Computed values

With r2SCAN-D4//PBE0-D3(BJ), we obtain for the gas-phase reaction NbHF4 → NbF3 + HF (remark: not checked against measurements; the saddle lies below the separated products; the products need a change of spin) an enthalpy of activation at 298 K (one step) of 238.9 kJ mol⁻¹. With rev-vdW-DF2, we obtain for AlCl3 adsorbed on the Al-terminated RuAl(100) surface (remark: this method missed its lab check on binding energies) a harmonic-oscillator adsorption free energy at 10 Pa, 200 °C of -1.23 eV, a harmonic-oscillator adsorption free energy at 10 Pa, 300 °C of -0.97 eV and a harmonic-oscillator adsorption free energy at 10 Pa, 400 °C of -0.72 eV. Calculations on the gas-phase reaction Si(CH3)3(OCH3) + cyclo[NHSiH2NHSiH2] → Si(CH3)3(cyclo[NSiH2NHSiH2]) + CH3OH (second reactant: a molecular model of a silazane ring of two Si; surface modeled: silicon nitride) with transition-state theory with Eckart tunneling on ωB97M-V//ωB97X-D3(BJ) (remark: not checked against measurements; a structure keeps a stray imaginary mode) yield a log10 of the ratio of reaction rate to collision rate at 100 °C in the high-pressure limit of -26.9, a log10 of the ratio of reaction rate to collision rate at 200 °C in the high-pressure limit of -22.6, a log10 of the ratio of reaction rate to collision rate at 300 °C in the high-pressure limit of -19.8 and a log10 of the ratio of reaction rate to collision rate at 400 °C in the high-pressure limit of -17.8. Calculations on substitutional iodine (I_Si) in Si with HSE06 yield a highest stable charge state of 2 e and a minimum stable charge q_min of 0.00 e. Calculations on the reaction SiH2* → SiH* + H* on TaSi2(10-12) with non-spin-polarized r2SCAN+rVV10//rev-vdW-DF2 in VASP (remark: the same calculation in rev-vdW-DF2 missed its lab check; these minima needn't be the lowest) yield a ΔE‡_fwd relative to the local minimum adjoining the TS on the reactant side of 0.029 eV and a reverse barrier height measured from the first local minimum past the saddle point of 0.136 eV. With RPBE on rescaled rev-vdW-DF2 geometries, we obtain for Cu in place of one Ni atom 0.3 Å below the Ni/Si-terminated NiSi(111) surface (axes b < a < c) (remark: the same calculation in rev-vdW-DF2 missed its lab check on pure metals) a Cu-for-Ni substitutional energy E_subst (reference states: pure solid Cu, pure ferromagnetic solid Ni) of 0.83 eV and an energy of segregation from the corresponding site 4.0 Å deep to this site (negative if favorable) of -0.40 eV. With transition-state theory on ωB97M-V//r2SCAN+rVV10, we obtain for trichloro(cyclopentadienyl)hafnium adsorbed on amorphous WO3 with 4.1 OH/nm² (model of the native oxide on W) (1.46 nm² cell, gas at 10 Pa) (remark: not checked against measurements; one patch of a glass that a learned potential made) a log10 of the equilibrium fractional coverage of the molecular (non-dissociated) precursor state at 250 °C, ignoring its reactions of -2.5. Calculations on CHCHCCCHO* → CCCHO* + C2H2* on Mo(321) with harmonic transition-state theory on rev-vdW-DF2 (remark: this method missed its lab check on barriers) yield a log10 kf(200 °C) in s⁻¹ of 7.2, a log10 kf(300 °C) in s⁻¹ of 8.2, a log10 kf(400 °C) in s⁻¹ of 8.9 and a base-10 logarithm of the per-site reverse rate constant in s⁻¹ at 300 °C and unit coverages of 1.4. With B2GP-PLYP-D3(BJ)//ωB97X-D3(BJ), we obtain for the gas-phase dissociative ionization e⁻ + FeCpCl(CO) → FeCp(CO) + Cl⁺ + 2 e⁻ (remark: not checked against measurements; a ground state's spin is unsure; spin-contaminated) a thermochemical reaction threshold ΔE(0 K) of 16.43 eV. Calculations on the transition state of the gas-phase oxidative addition Rh(acac)(CO) + NH3 → RhH(acac)(NH2)(CO) (singlet path; acac: acetylacetonate) with ωB97X-D3(BJ) yield a modulus of the imaginary frequency ω‡ of 888 1/cm and a sum of Hirshfeld charges on the atoms of the first reactant of 0.12 e. Calculations on Ca and Ta co-doped wurtzite AlN (33.3% and 16.7% of cation sites, respectively) (stress-free, one quasi-random Al24Ca16Ta8N48 cell, single domain) with r2SCAN (remark: not checked against measurements; functionals disagree widely) yield a stress-form piezoelectric constant (e33) of 1.97 C/m². With CCSD(T)//PBE0-D3(BJ), we obtain for the gas-phase reaction Si(CF3)Cl3 → SiCl3 + CF3 a BDE at 298 K of 353.8 kJ mol⁻¹. Calculations on the aqueous reaction C2H10O3Si3 (SMILES C[Si]1(C)O[SiH2]O[SiH2]O1) + HF → SiF(CH3)2(OSiH2OSiH2OH) (undissociated molecules at 1 mol/L in pure water, no explicit solvent) with PBE0-D3(BJ)/SMD//B3LYP-D4 (remark: checked against only a few measurements; the continuum hydrates HF too weakly) yield a ΔG_rxn at 25 °C of -23.0 kJ mol⁻¹. With rev-vdW-DF2, we obtain for a 4-layer stack of H-MoTe2 in AbA BcB AbA BcB stacking (sites lettered from the bottom, anions in capitals) (remark: not checked against measurements) a cell parameter a (kept at the isolated-layer value) of 3.523 angstrom, a binding energy per pair of adjacent layers of 22.77 meV/Å², an electrostatic potential step Δφ across the slab (vacuum above minus below) of -58.2 mV and a P_2D (out of plane, positive upward) of -0.515 pC/m. Calculations on the gas-phase abstraction Ru(EtCp)2 + H → Ru(cyclo[C(CHCH3)CHCHCHCH])(EtCp) + H2 with transition-state theory with Eckart tunneling on ωB97M-V//ωB97X-D3(BJ) (remark: not checked against measurements) yield a log10 of the high-pressure-limit rate constant (cm³ molecule⁻¹ s⁻¹) at 100 °C of -14.1, a log10 of the high-pressure-limit rate constant (cm³ molecule⁻¹ s⁻¹) at 200 °C of -13.4, a log10 of the high-pressure-limit rate constant (cm³ molecule⁻¹ s⁻¹) at 300 °C of -12.9 and a log10 of the high-pressure-limit rate constant (cm³ molecule⁻¹ s⁻¹) at 400 °C of -12.5. Calculations on a carbon atom occupying a silicon lattice site (C_Si) in Ti5Si3 (space group #193) with r2SCAN (remark: not checked against measurements) yield a ΔEf relative to the most stable C site (Ti-rich limit set by E_f = 0 for a native defect) of 1.10 eV, a ΔEf relative to the most stable C site (Si-rich limit set by E_f = 0 for a native defect) of 3.71 eV and a formation energy relative to the most stable C site, at the midpoint of the chemical potential range of 2.41 eV. With r2SCAN, we obtain for an O atom (bonded to 2 In, 1 Ga and 1 Zn; 3.85 Å from the defect) at an O vacancy (charge 0; the missing O was bonded to 1 In, 1 Ga and 2 Zn; nearest metals Zn at 1.7 Å, In at 1.7 Å, Ga at 2.0 Å, Zn at 2.4 Å and Zn at 3.5 Å) in a-InGaZnO (In:Ga:Zn = 2:1:3) (remark: such values missed their lab check; a learned potential made the glass; it may ionize in a larger cell; includes a lasting rearrangement of the glass) an electric quadrupole coupling constant C_Q of the O-17 nucleus of 0.51 MHz and an EFG asymmetry parameter η of 0.37. With PBEsol on HSE06 geometries, we obtain for the indium–vacancy complex (In_Hf–V_O) in monoclinic HfO2 (space group #14) (charge -2, spin 1/2, on the O site with 3 Hf at a mean 2.08 Å, about C1 symmetry, nucleus: Hf with 6 O at 2.10 to 2.24 Å, with the most spin) (remark: hardly checked against measurements for such a metal; the orbital term is left out, and may be large; the isotropic part lacks core polarization) an isotropic hyperfine coupling constant of ¹⁷⁷Hf of -10.2 MHz and a ¹⁷⁷Hf anisotropic hyperfine parameter b (A∥ = a + 2b) of 7.57 MHz. With r2SCAN ΔSCF, we obtain for an O atom (neighbours Ga at 1.83 Å (which has 4 O), Zn at 2.06 Å (4 O), In at 2.14 Å (5 O), Zn at 2.16 Å (5 O); 2.58 Å from the defect) at an O vacancy (charge +2; the missing O was bonded to 2 In and 1 Ga; nearest metals In at 2.2 Å, Ga at 2.3 Å, In at 2.6 Å, In at 3.0 Å and Ga at 3.4 Å) in a-InGaZnO (In:Ga:Zn = 3:2:1) (remark: not checked against measurements; a learned potential made the glass; without the cell's charged background, about 0.2 eV higher per unit of positive charge) a ΔBE(O 1s) relative to the O mean in the defect-free film of 0.60 eV. Calculations on gaseous SiH3(hfac) (name: (hexafluoroacetylacetonato)silane) with binary-encounter-Bethe (BEB) theory on Hartree-Fock orbitals with an ωB97M-V threshold (remark: not checked against measurements) yield an electron-impact total ionization cross section (TICS) at 100 eV of 18.2 Å², an electron-impact total ionization cross section (TICS) at 200 eV of 16.3 Å², an electron-impact total ionization cross section (TICS) at 500 eV of 10.5 Å² and an electron-impact total ionization cross section (TICS) at 1000 eV of 6.64 Å². With r2SCAN on HSE06 geometries, we obtain for a nitrogen atom occupying an oxygen lattice site (N_O) in cassiterite (SnO2) (charge +2, spin 1/2, about C1 symmetry, nucleus: Sn with 5 O at 2.02 to 2.06 Å and 1 N at 2.25 Å, 2.25 Å from the atom with the most spin) (remark: this charge is never the stable one) a ∫(ρ↑ − ρ↓) dV over the atom's Voronoi cell of -0.005 electrons. With HSE06 on r2SCAN geometries, we obtain for a Ga atom (bonded to 4 O at 1.81 to 1.85 Å) in a-InGaZnO4 cooled at a rate of 3 × 10¹² K/s (defect-free, quenched sample 4) (remark: such values missed their lab check; a learned potential made the glass) a quadrupole interaction constant C_Q of the ⁷¹Ga nucleus of 28.3 MHz. Calculations on an O atom (neighbours In at 2.07 Å (which has 5 O), In at 2.12 Å (5 O), In at 2.16 Å (5 O); 2.6 Å from the defect) at an O vacancy (charge +2; the missing O was bonded to 3 In and 1 Zn; nearest metals Zn at 2.3 Å, In at 2.3 Å, In at 2.4 Å, In at 2.7 Å and Zn at 3.1 Å) in a-InGaZnO (In:Ga:Zn = 10:1:1) with HSE06 on r2SCAN geometries (remark: such values missed their lab check; a learned potential made the glass) yield an electric quadrupole coupling constant C_Q of the O-17 nucleus of 4.94 MHz and an EFG asymmetry parameter η of 0.28. With r2SCAN + Boltzmann transport with a constant mean free path, we obtain for Rb2Zn5Sb4 (space group #63) (r2SCAN structure, axes b < a < c) (remark: this method missed its lab check; without dispersion, so weakly bound layers or chains may lie too far apart; its Fermi surface is small, so slight doping could change this greatly; it has a gap, or nearly one, in some functional, so may be no metal; the bands' parts of the mean Hall coefficient nearly cancel, so unequal scattering could change even its sign; so anisotropic that a polycrystal's value can lie far from the mean) an apparent carrier concentration from the magnitude of the mean Hall coefficient at 295 K of 0.0340 ×10²² cm⁻³ and a Hall mobility per nm of mean free path at 295 K of 3.08 cm2/V·s. Calculations on interstitial hydrogen diffusion in diamond (C) (path: the lowest for long-range travel, charge -1) with HSE06 yield a migration energy ΔEm of 2.46 eV. With DD-PBE0 on HSE06 geometries, we obtain for the chlorine–vacancy complex (Cl_C–V_C) in 4H-SiC (4H polytype, charge +2, spin 1/2, on the quasi-cubic site of C and the quasi-cubic site of C, about C1 symmetry, nucleus: Si with 3 C at 1.87 to 1.91 Å and 1 Si at 2.62 Å, 3.2 Å from the atom with the most spin) (remark: the isotropic part lacks core polarization) an isotropic hyperfine interaction with the ²⁹Si nucleus of -193 MHz and an anisotropic ²⁹Si hyperfine constant b (A∥ = a + 2b) of -23.5 MHz. Calculations on the gas-phase dissociative electron attachment e⁻ + Si(OH)2(OEt) → Si(OH)2 + OEt⁻ with PBE0-D3(BJ)//ωB97X-D3(BJ) (remark: not checked against measurements) yield a thermochemical reaction threshold ΔE(0 K) of 1.33 eV. With HSE06 on r2SCAN+rVV10 geometries, we obtain for La,Nb-codoped polar orthorhombic HfO2 (Pca2₁) with 6.25% La and 6.25% Nb on the cation sites (stress-free, one quasi-random Hf28La2Nb2O64 cell, uniform polarization reversal with the polar and spacer layers swapping roles) (remark: another path to the same state is lower) a theoretical VBM–CBM gap (at the transition state) of 4.98 eV. With r2SCAN on r2SCAN+rVV10 geometries, we obtain for a surface Al atom (bonded to 3 O, and to C of the adsorbate; 0.3 Å above the adsorbate-free surface's top heavy atom) beside intact adsorbed thiophene on bare alpha-Al2O3 (0001) (coverage 0.73 per nm²) a Bader atomic charge q(Al) in the electronic ground state of 2.45 e and a Bader charge on Al in the core-hole state, including the charge of the hole of 2.83 e. With LAK on r2SCAN geometries, we obtain for an O atom (bonded to 2 In, 1 Ga and 1 Zn; 3.92 Å from the defect) at interstitial H (charge -1; as H on metal; nearest metals Zn at 1.7 Å, Zn at 1.7 Å, In at 2.8 Å, Ga at 3.0 Å and Zn at 3.4 Å) in a-InGaZnO (In:Ga:Zn = 1:1:4) (remark: such values missed their lab check; a learned potential made the glass; usually not the lowest form at this charge) an electric quadrupole coupling constant C_Q of the O-17 nucleus of 3.84 MHz. With TASK, we obtain for an O vacancy near the interface of orthorhombic Hf0.5Zr0.5O2(100) on amorphous SiO2 (4.6 Å into the amorphous SiO2 from interface 2, at a site bonded to 2 Si) (remark: one site in one model; one charge is only metastable; the same calculation in HSE06 missed its lab check) an Et − EV (+1/0, o-Hf0.5Zr0.5O2) of -0.35 eV. With transition-state theory on r2SCAN+rVV10, we obtain for one N2 molecule in fluorosilicate glass (SiOF) with 7% F (modelled as Si36F8O68) (at one cell's bottleneck, in a ring of 7 Si and 7 O atoms, centred 2.2 Å from the nearest atom of the undisturbed glass, closest contact N to O 2.55 Å) (remark: not checked against measurements; the glass is a bond-switching model; uncertain by an order of magnitude or more; a real film may be far more permeable) a log10 of that cell's dilute-gas permeability in mol/(m s Pa) at 25 °C of -27.3, a log10 of that cell's dilute-gas permeability in mol/(m s Pa) at 200 °C of -22.8, a log10 of that cell's dilute-gas permeability in mol/(m s Pa) at 400 °C of -20.5 and a log10 of that cell's dilute-gas permeability in mol/(m s Pa) at 900 °C of -18.0.